Computed values

InGaZnO₄ with an amorphous structure, Ga atom (neighbours O at 1.88, 1.90, 1.95 and 2.01 Å; H at 1.67 Å; nearest metal In at 2.95 Å; 1.67 Å from the defect) at an O vacancy holding two H (charge 0; as two H on metals; the missing O was bonded to 2 In, 1 Ga and 1 Zn; nearest metals Ga at 2.1 Å, In at 2.2 Å, Zn at 2.3 Å, In at 2.5 Å and Zn at 3.2 Å) by LAK on r²SCAN geometries (remark: such values missed their lab check; a learned potential made the glass; the sign means little, as η is near 1) → quadrupole coupling C_Q of ⁷¹Ga 8.3 MHz, field-gradient asymmetry η 0.95
p(2×2) asymmetric-dimer reconstruction of clean Si(100), surface Si atom (bonded to 4 Si, and to Ti of the adsorbate; 1.6 Å below the adsorbate-free surface's top heavy atom) beside reacted TiI4 (split into I3Ti (on Si) and I (on Si)), at a coverage of 0.85/nm² by PBEsol ΔSCF on r²SCAN+rVV10 geometries (remark: its lab check passed, but had no case like this; other products may be lower) → core-level Si 2p3/2 binding energy (from the vacuum level of the adsorbate-free surface, calibrated to one measured line) 104.32 eV, core-level Si 2p3/2 binding-energy shift (relative to the substrate's own line) -0.02 eV
tetragonal tungsten silicide (WSi₂) (No. 139), free-standing 0.68 nm thick (110) film, 3 layers of atoms, upper face decorated with ordered fluorine adatoms at an areal density of 5.6 nm⁻² by RPBE on rescaled r²SCAN geometries (remark: not checked against measurements) → adsorption energy per F atom (against ½ F2, negative if bound, without zero-point energy) -3.43 eV
Sb incorporated on the Si sublattice at the CoSi₂/3C-SiC coincidence interface (both crystals (111)-oriented and Si-terminated), 1.10 nm² of interface per solute atom, surface cell ratio 9:13, relative rotation 13.9°, residual SiC strain 1.5% / 1.5% by r2SCAN (remark: not checked against measurements; an idealized interface, with no sites tried inside the SiC) → segregation energy from a substitutional site in bulk CoSi2 (negative if bound) (most stable site) -0.43 eV
the reaction SiHI2* → SiI2* + H* on Mo(111) by harmonic transition-state theory on r²SCAN+rVV10//rev-vdW-DF2 (remark: the same calculation in rev-vdW-DF2 missed its lab check on barriers; the path may rise further; only an estimate, as no saddle converged; further bonds break past the saddle) → log10 of the forward rate constant in s⁻¹ (200 °C) 12.2, log10 of the forward rate constant in s⁻¹ (300 °C) 12.2, log10 of the forward rate constant in s⁻¹ (400 °C) 12.2, log10 of the backward rate constant in s⁻¹ (300 °C, per site at unit coverages) 8.2
amorphous SiO₂ with a methylated surface, used as a model of SiOCH, having 2.8 Si-CH₃ and 1.4 OH per square nanometer, MoO2Cl2 adsorbed on a full inhibitor layer of (dimethylamino)trimethylsilane (bound by SiMe3(NMe2) + H* → SiC3H9* + C2H7N; 0.7 per nm²), surface cell area 1.45 nm², p = 10 Pa by transition-state theory on rev-vdW-DF2//r²SCAN+rVV10 (remark: not checked against measurements; one patch of a glass that a learned potential made; the slab may have a lower form; with estimated vibrations) → log10 of the equilibrium fractional coverage by the intact molecule, ignoring reactions (400 °C) -10.2
gas-phase reaction GaH3(NCMe) → GaH3 + MeCN, NCMe: acetonitrile by a collision-limit estimate on r²SCAN-D4//PBE0-D3(BJ) (remark: not checked against measurements) → log10 of an upper bound on the high-pressure rate constant in s⁻¹ (200 °C) 9.2, log10 of an upper bound on the high-pressure rate constant in s⁻¹ (300 °C) 10.5, log10 of an upper bound on the high-pressure rate constant in s⁻¹ (400 °C) 11.3
orthorhombic nickel silicide (Ni₂Si) (No. 62), randomly placed interstitial O atoms, N_defects/N_sites = 12.0/100, static ions, directional average by r²SCAN + Kubo-Greenwood on PBEsol geometries (remark: not checked against measurements; a cell changed shape, which a film might not allow; not fully relaxed) → residual resistivity 192 μΩ cm, residual resistivity per defect concentration 16 μΩ cm per % of sites